First-principles data

Q: What does HSE06 give for the (100) surface of mullite-type YMn2O5 (terminated by 2 O, with Y beneath, from the bulk band edges)?
A: The valence band maximum below the vacuum level is 6.40 eV.

Task: estimate the HSE06 result for the (101) surface of Bi2O2S (space group I4/mmm, No. 139) (Bi-terminated, with O beneath, from the bulk band edges).
Answer: valence band maximum below the vacuum level 4.75 eV

Q: What does r2SCAN+rVV10 give for the (110) surface of Sr3Al2Bi4 (space group C2/c) (ending in Bi over Al, from the bulk band edges)?
A: The valence band maximum below the vacuum level is 3.38 eV.

Task: estimate the HSE06 result for the (011) surface of SbN2F5 (space group Immm, No. 71) (N-terminated, with N beneath, from the bulk band edges).
Answer: valence band maximum below the vacuum level 11.89 eV

Q: What does HSE06 give for the (110) surface of Ba2CePtO6 (space group Fm-3m) (ending in 2 O over Ba2CePtO2, from the bulk band edges)?
A: The valence band maximum below the vacuum level is 6.63 eV.

Task: estimate the r2SCAN result for the (001) surface of RbCuO (space group I4/mmm) (ending in RbCuO over RbCuO, from the bulk band edges).
Answer: valence band maximum below the vacuum level 3.22 eV

Task: estimate the HSE06 result for the (110) surface of MnWO4 (space group P2/c) (ending in O over O, from the bulk band edges).
Answer: valence band maximum below the vacuum level 7.97 eV

Task: estimate the r2SCAN+rVV10 result for the (101) surface of AgCuInGaTe4 (space group I-4, No. 82) (Te-terminated, with In beneath, from the bulk band edges).
Answer: valence band maximum below the vacuum level 4.96 eV

Q: What does HSE06 give for the (100) surface of SrSiS3 (space group C2/m, No. 12) (Sr-terminated, with 2 S beneath, from the bulk band edges)?
A: The valence band maximum below the vacuum level is 6.63 eV.

Q: What does r2SCAN give for the (010) surface of BeGeN2 (space group Pna21) (ending in BeGeN2 over BeGeN2, from the bulk band edges)?
A: The valence band maximum below the vacuum level is 6.42 eV.

Q: What does r2SCAN give for the (102) surface of Bi2Cu2O2TeSe (space group P4mm, No. 99) (O-terminated, with Cu and Te beneath, from the bulk band edges)?
A: The valence band maximum below the vacuum level is 4.37 eV.

Task: estimate the r2SCAN+rVV10 result for the (10-1) surface of Sc2Te3 (space group C2/m, No. 12) (Sc2Te3-terminated, with Sc2Te3 beneath, from the bulk band edges).
Answer: valence band maximum below the vacuum level 4.88 eV